[DFT-r2SCAN] LiAlF4 (lithium aluminum tetrafluoride) (P3_121): ε_inf = 1.71
[r2SCAN+rVV10] Y3CuO6 (C2/m): ρ = 5.22 g/cc, energy relative to the most stable decomposition products = 57 meV per atom, energy of cohesion = 6.51 eV/atom
[r2SCAN+rVV10] Pt2Ag3 (P6_3/mmc): net spin moment = 0.00 Bohr magnetons per atom
[DFT-HSE06] KSi2N3 (Cc): net spin moment = 0.00 Bohr magnetons per atom
[r2SCAN+rVV10] NaNiTe (P4/nmm): net spin moment = 0.00 Bohr magnetons per atom
[r2SCAN, for one domain at 0 K] Zr3GeO8 (I-42m): absolute c-axis piezoelectric strain coefficient d_33 = 0.0 pC/N
[DFT-r2SCAN] LiBaSn3 (I4mm): volume = 28.8 Å³/atom
[r2SCAN+rVV10] Li8OF3 (R-3m): volume = 12.2 Å³/atom
[DFT-r2SCAN] Ti2Ga3 (P4/m): ΔH_f = -0.51 eV/atom
[DFT-PBEsol] Na6SnSb (P-6m2): volume = 29.7 Å³/atom
[DFT-r2SCAN] Cs2Bi2ZrO6 (R-3m): volume = 21.0 Å³/atom
[r2SCAN+D4] HAsO2 (metaarsenious acid) (Pc): ΔH_f = -1.16 eV/atom
[DFT-r2SCAN] BiTeCl (bismuth tellurium chloride) (P6_3mc): ε_inf = 8.16
[DFT-r2SCAN] TiGeO4 (I-4m2): static dielectric constant = 16.7
[DFT-r2SCAN] NaSr4 (P6_3/mmc): net spin moment = 0.00 Bohr magnetons per atom
[PBEsol, Reuss's bound at 300 K] CaPtAs (P6_3/mmc): B_R (300 K, PBEsol) = 70 GPa